According to r²SCAN, the (011̄5) face of rhombohedral Zn₄Al (space group R3̄m, #166) has an E_vac − EF of 4.2 eV.
At the r²SCAN level, the (001) face of monoclinic Sr₅Ga₆O₁₄ (space group P2₁/c, #14) shows a surface formation energy of 1.1 J/m^2.
At the r²SCAN level, hexagonal Hf₆FeGa₂ (space group P6̄2m, #189) shows an elongation of the crystal's equilibrium form of 1.04, a flatness of the equilibrium crystal habit of 1, an area fraction of the dominant facet family in the Wulff shape of 40 %, an area-weighted mean surface energy from the Wulff construction of 1.90 J/m^2, a nanoparticle formation energy (size 5 nm) of -0.035 eV atom⁻¹ and a particle sphericity from the Wulff construction of 0.96.
At the r²SCAN level, CuBe2 (space group Fd-3m) shows a formation enthalpy of -0.1 eV atom⁻¹.
According to r²SCAN, tetragonal Cu₄Ag (space group P4/nmm, #129) has a calculated VBM–CBM gap of 0.0 eV.
According to RPBE, the (010) face of orthorhombic MgCoAl₂ (space group Cmcm, #63) has a RPBE adsorption energy of N of -0.54 eV.
At the r²SCAN level, hexagonal Zr₅Al₄ (space group P6₃/mcm, #193) shows a volume per atom of 20 Å³/atom.
According to r²SCAN+U, monoclinic Na₂FeAlSi₄O₁₂ (space group C2, #5) has a volume per atom of 10 Å³/atom.